{"formula": "Ni5Ge3", "sg": "C2/c", "case": "r2SCAN structure, axes c < b < a", "xc": "HSE06 + Boltzmann transport with a constant mean free path", "remark": "not checked against measurements", "transverse orbital magnetoresistance Δρ/ρ at Bλ = 100 T nm (averaged over three axes) [%]": 4.1, "transverse orbital magnetoresistance Δρ/ρ at Bλ = 1000 T nm (averaged over three axes) [%]": 85, "longitudinal orbital MR ratio [ρ(B) − ρ(0)]/ρ(0) at Bℓ = 100 T nm, three-axis mean [%]": 2.1, "longitudinal orbital MR ratio [ρ(B) − ρ(0)]/ρ(0) at Bℓ = 1000 T nm, three-axis mean [%]": 35}